MACE-MPA-0 (machine-learned potential) run on Zn3Mg2S2Te3 (Imm2, orthorhombic) finished: volume = 27 Å³/atom
r2SCAN run on In2Ga2SbAs3 (R3m) finished: lowest optical phonon at the zone centre (negative if imaginary) = 36.60 cm⁻¹, mean lattice thermal conductivity at 300 K = 15.36 W/(m K), lattice thermal conductivity across the c axis at 300 K = 16.36 W/(m K), mean lattice thermal conductivity at 300 K with a single isotope of each element = 15.48 W/(m K)
r2SCAN run on BiZn3Ca3Sb2H3 (R3, rhombohedral) finished: mean electronic relative permittivity = 11.13, long-wavelength refractive index (mean over directions) = 3.336
PBEsol run on WS2O (P6/mmm, hexagonal) (remark: doubtful: the cell and its end members may not have kept one structure) finished: energy of mixing from WO3 and WS3 in the P6/mmm structure = 2.713 meV/atom
TPSS run on CoNbP (P-62m, hexagonal) (remark: doubtful: it includes the strain energy of another functional's geometry) finished: formation energy = -0.9 eV/atom
r²SCAN+SOC run on ordered Li3As0.5P0.5 (P-6m2, hexagonal) finished: volume = 15 Å³/atom
HSE06 run on TlFrIBr (P2/m, monoclinic) finished: volume = 49 Å³/atom
r2SCAN run on wurtzite magnesium selenide, under biaxial strain of -1.5% in the (10-10) plane finished: energy relative to the unstrained cell = 2.650 meV/atom, mean in-plane stress, positive in tension = -1.073 GPa
WC run on PbZrSr2O6 (R3, rhombohedral) finished: theoretical band gap = 2.5 eV
r2SCAN run on Zn3BeS4 (R3m, rhombohedral), uniaxial [1-100] strain of +0.8% finished: theoretical smallest direct gap = 3.139 eV
HSE06 run on TiZr2In (P4/mmm, tetragonal) finished: theoretical band gap = 0.0 eV
PBEsol+DMFT run on Rh2ZnAl (Fm-3m) finished: largest lasting moment of a d shell in the paramagnet = 0.052 μB, largest instantaneous moment of a d shell = 1.100 μB, mass enhancement of the quasiparticles = 1.101